First-principles data

Compound, Symmetry, Case, Theory, Remark, Result, measured
α-diarsenic tritelluride, C2/m, "Si-on-As substitution (Si_{As}), 4i Wyckoff site, 6 Te neighbours, mean distance 2.87 Å", DD-RSH-CAM, "spin-orbit coupling matters here, and is left out; a charge may not be stable; this method missed its lab check", trap level E_t − E_v (+/0) 0.31 eV; trap depth E_c − E_t (+/0) 0.29 eV; trap level E_t − E_v (0/−) 0.36 eV; trap depth E_c − E_t (0/−) 0.24 eV, -
ferroelectric lithium metaniobate, -, Mo-on-Nb substitution (Mo_{Nb}), r²SCAN with HSE06 band edges, less sure for a partly filled d or f shell; a charge may not be stable; the host's gap is unsure, trap level E_t − E_v (+/0) 3.73 eV; trap depth E_c − E_t (+/0) 1.30 eV; trap level E_t − E_v (0/−) 3.90 eV; trap depth E_c − E_t (0/−) 1.13 eV; trap level E_t − E_v (−/2−) 4.05 eV; trap depth E_c − E_t (−/2−) 0.98 eV, -
rutile (titanium(IV) oxide), -, Cl interstitial defect (Cl_{i}), r²SCAN with HSE06 band edges, a lower state may be missing; the guest may have taken a host atom's site; the host's gap is unsure; the carriers probably lie mostly on the host's atoms, trap level E_t − E_v (+/−) 1.71 eV; trap depth E_c − E_t (+/−) 1.67 eV, -
baddeleyite-type hafnium(IV) oxide, -, "Pd-on-Hf substitution (Pd_{Hf}), M_tot = 2 μ_B at q = +2, M_tot = 1 μ_B at q = +1", DD-r²SCAN, the host itself traps this carrier about as well, trap level E_t − E_v (2+/+) 0.74 eV; trap depth E_c − E_t (2+/+) 5.84 eV, -
α-SnO, P4/nmm, As on Sn's site, r²SCAN+rVV10 with HSE06 band edges + a hydrogenic model with r²SCAN's band mass, an unsure finite-size correction; this method missed its lab check, trap level E_t − E_v (+/0) 0.26 eV; trap depth E_c − E_t (+/0) 0.01 eV, -
Ta3N5, Cmcm, interstitial Cu, HSE06, a lower state may be missing; less sure for a partly filled d or f shell; this method missed its lab check, trap level E_t − E_v (2+/+) 0.56 eV; trap depth E_c − E_t (2+/+) 1.71 eV, -
C_P point defect in unsupported 1L black phosphorus, -, -, HSE06, depends on the cell's size; such values missed their lab check, trap level E_t − E_v (+/0) -0.23 eV; trap depth E_c − E_t (+/0) 1.83 eV; (+1/0) transition level referenced to vacuum -5.69 eV, -
3C-carborundum, -, Gd-on-Si substitution (Gd_{Si}), r²SCAN with HSE06 band edges, this method missed its lab check; 4f levels left out, trap level E_t − E_v (0/−) 1.21 eV; trap depth E_c − E_t (0/−) 1.02 eV, -
wurtzite aluminium nitride, -, Mn-on-Al substitution (Mn_{Al}), DD-RSH-CAM, less sure for a partly filled d or f shell; this method missed its lab check, trap level E_t − E_v (2+/+) 0.61 eV; trap depth E_c − E_t (2+/+) 5.79 eV; trap level E_t − E_v (+/0) 1.28 eV; trap depth E_c − E_t (+/0) 5.12 eV; trap level E_t − E_v (0/−) 2.38 eV; trap depth E_c − E_t (0/−) 4.02 eV, "AlN (P63mc): defect level above the valence band = 2.6 eV (for Mn, deep acceptor, photoionization absorption bands)"
alpha-aluminum(III) oxide, R-3c, "F–vacancy defect pair (F_{O}–V_{Al}), most stable geometry for each charge state", HSE06, not checked against measurements, trap level E_t − E_v (0/−) 1.55 eV; pressure derivative of the (0/-1) level position above the valence-band maximum 0 meV/GPa; pressure coefficient of E_C − ε(0/-1) 52 meV/GPa, -
beta-trisilicon tetranitride, -, Al-on-Si substitution (Al_{Si}), G0W0 from r²SCAN + r²SCAN relaxation energies, the host's gap may be too narrow; not converged with the cell's size; not checked against measurements, trap level E_t − E_v (0/−) 0.67 eV, -
cubic aluminium arsenide, -, Ge-on-As substitution (Ge_{As}), r²SCAN with HSE06 band edges + a polaron self-interaction correction, may be too deep; a charge may not be stable; this method missed its lab check, trap level E_t − E_v (0/−) 0.63 eV; trap depth E_c − E_t (0/−) 1.46 eV, -
tetragonal PbTiO3, P4mm, In on Pb's site, r²SCAN with HSE06 band edges, the host's gap is unsure; this method missed its lab check, trap level E_t − E_v (+/−) 2.04 eV; trap depth E_c − E_t (+/−) 1.02 eV, -
zinc-blende ZnTe, -, Sb-on-Zn substitution (Sb_{Zn}), HSE06, "spin-orbit coupling matters here, and is left out", trap level E_t − E_v (+/0) 1.33 eV; trap depth E_c − E_t (+/0) 0.99 eV; trap level E_t − E_v (0/−) 1.72 eV; trap depth E_c − E_t (0/−) 0.60 eV, -
extra Mo atom in organosilicate glass (SiCOH) with CH2 as a quarter of its bridges, -, "most stable site in each amorphous cell, cell-averaged", HSE06 on r²SCAN geometries, not checked against measurements; the glass is a bond-switching model; inside a band, trap level E_t − E_v (3+/2+) -0.31 eV, -
Sb_Ge in free-standing puckered monolayer GeSe, -, -, rev-vdW-DF2, one charge is never the lowest in HSE06 (negative U); such values missed their lab check, trap level E_t − E_v (+/0) 0.61 eV; trap depth E_c − E_t (+/0) 0.58 eV; (+1/0) transition level referenced to vacuum -4.10 eV; trap level E_t − E_v (0/−) 0.84 eV; trap depth E_c − E_t (0/−) 0.35 eV; (0/-1) transition level referenced to vacuum -3.87 eV, -
single H atom adsorbed on a suspended 2H-MoTe2 monolayer, -, -, r²SCAN+rVV10 with spin–orbit coupling, the same atoms are lower as another defect; such values missed their lab check, trap level E_t − E_v (+/0) 0.62 eV; trap depth E_c − E_t (+/0) 0.42 eV; (+1/0) transition level referenced to vacuum -4.33 eV; trap level E_t − E_v (0/−) 1.06 eV; trap depth E_c − E_t (0/−) -0.03 eV; (0/-1) transition level referenced to vacuum -3.88 eV, -
NH2-for-Se substitution in a suspended 2H-MoSe2 monolayer, -, -, r²SCAN+rVV10 with spin–orbit coupling, such values missed their lab check, trap level E_t − E_v (+/0) 0.77 eV; trap depth E_c − E_t (+/0) 0.69 eV; (+1/0) transition level referenced to vacuum -4.71 eV; trap level E_t − E_v (0/−) 1.62 eV; trap depth E_c − E_t (0/−) -0.16 eV; (0/-1) transition level referenced to vacuum -3.86 eV, -
zinc-blende indium monophosphide, -, "H interstitial defect (H_{i}), most stable geometry for each charge state", HSE06, -, trap level E_t − E_v (+/−) 1.32 eV; pressure derivative of the (+1/-1) level position above the valence-band maximum -42 meV/GPa; pressure coefficient of E_C − ε(+1/-1) 130 meV/GPa, -
indium gallium zinc oxide (InGaZnO4), P2/m, "Se-on-O substitution (Se_{O}), cations ordered, O site, first shell of 2 Ga + 2 Zn with mean distance 2.03 Å, m_tot = 1 μB at q = +3 and 0 μB at q = +2, metastable (not lowest-energy) state at q = +3", HSE06, one charge is never the lowest (negative U); one charge would lose its carrier to a band, trap level E_t − E_v (3+/2+) -0.07 eV; trap depth E_c − E_t (3+/2+) 3.09 eV, -
wurtzite beryllium monoxide, -, Ge-on-Be substitution (Ge_{Be}), HSE06, the host's gap may be too narrow, trap level E_t − E_v (2+/0) 5.04 eV; trap depth E_c − E_t (2+/0) 4.53 eV; trap level E_t − E_v (0/−) 7.35 eV; trap depth E_c − E_t (0/−) 2.21 eV; trap level E_t − E_v (−/2−) 7.66 eV; trap depth E_c − E_t (−/2−) 1.91 eV, -
Sn on N's site in free-standing monolayer h-BN, -, -, r²SCAN+rVV10 with spin–orbit coupling, such values missed their lab check, trap level E_t − E_v (+/0) 0.75 eV; (+1/0) transition level referenced to vacuum -5.29 eV; trap level E_t − E_v (0/−) 3.15 eV; (0/-1) transition level referenced to vacuum -2.89 eV, -
gamma-indium(II) selenide, -, F interstitial defect (F_{i}), HSE06 + a hydrogenic model with r²SCAN's band mass, a lower state may be missing; this method missed its lab check, trap level E_t − E_v (0/−) 0.04 eV; trap depth E_c − E_t (0/−) 1.12 eV, -
tausonite (strontium titanium trioxide), -, C-on-O substitution (C_{O}), r²SCAN with HSE06 band edges, the host's gap is unsure, trap level E_t − E_v (4+/2−) 2.59 eV; trap depth E_c − E_t (4+/2−) 0.74 eV, -
α-germanium(II) telluride, -, Ni interstitial defect (Ni_{i}), HSE06, "a lower state may be missing; spin-orbit coupling matters here, and is left out; less sure for a partly filled d or f shell; this method missed its lab check", trap level E_t − E_v (+/0) 0.28 eV; trap depth E_c − E_t (+/0) 0.45 eV, -
O2 on S's site in free-standing monolayer 1T-HfS2, -, -, HSE06, depends on the cell's size; one charge is never the lowest in HSE06 (negative U); such values missed their lab check, trap level E_t − E_v (0/−) 2.45 eV; trap depth E_c − E_t (0/−) -0.26 eV; (0/-1) transition level referenced to vacuum -4.61 eV, -
Sn_W in free-standing monolayer 2H-WSe2, -, -, r²SCAN+rVV10 with spin–orbit coupling, such values missed their lab check, trap level E_t − E_v (−/2−) 1.51 eV; trap depth E_c − E_t (−/2−) -0.10 eV; (-1/-2) transition level referenced to vacuum -3.58 eV, -
In_S in free-standing monolayer 2H-WS2, -, -, r²SCAN+rVV10, such values missed their lab check, trap level E_t − E_v (+/0) 0.64 eV; trap depth E_c − E_t (+/0) 1.34 eV; (+1/0) transition level referenced to vacuum -5.31 eV; trap level E_t − E_v (0/−) 1.72 eV; trap depth E_c − E_t (0/−) 0.25 eV; (0/-1) transition level referenced to vacuum -4.23 eV, -
diamond cubic Si, Fd-3m, "Al on Si's site next to In on Si's site, in its lowest form at each charge", r2SCAN, -, trap level E_t − E_v (0/−) 0.40 eV; pressure derivative of the (0/-1) level position above the valence-band maximum -3 meV/GPa; pressure coefficient of E_C − ε(0/-1) -15 meV/GPa, -
tin ad-atom on a free-standing GaS sheet one layer thick, -, -, r²SCAN+rVV10 with spin–orbit coupling, such values missed their lab check, trap level E_t − E_v (0/−) 2.58 eV; trap depth E_c − E_t (0/−) 0.22 eV; (0/-1) transition level referenced to vacuum -3.91 eV, -
CuAu-ordered GaAlAs2, P-4m2, "P interstitial defect (P_{i}), ordered alloy", G0W0 from r²SCAN + r²SCAN relaxation energies, a lower state may be missing; a charge may not be stable; not converged with the cell's size; not checked against measurements, trap level E_t − E_v (+/0) 0.94 eV; trap level E_t − E_v (0/−) 0.91 eV, -
zinc-blende SiGe, F-43m, "F–O defect pair (F_{i}–O_{i}), chemically ordered alloy, most stable configuration at every charge state", DD-r²SCAN, not checked against measurements, trap level E_t − E_v (+/−) 0.37 eV; pressure derivative of the (+1/-1) level position above the valence-band maximum -23 meV/GPa; pressure coefficient of E_C − ε(+1/-1) 7 meV/GPa, -